{"formula": "alpha-As2Te3", "sg": "C2/m", "case": "interstitial Al", "xc": "DD-RSH-CAM", "remark": "this charge state isn't settled", "nearest-neighbour Al–As distance, charge state +3 [Å]": 2.67, "nearest-neighbour Al–Te distance, charge state +1 [Å]": 2.69}
{"formula": "zinc-blende InAs", "sg": "F-43m", "case": "Al interstitial", "xc": "DD-RSH-CAM", "remark": "this charge state isn't settled", "nearest-neighbour Al–As distance, charge state +3 [Å]": 2.53}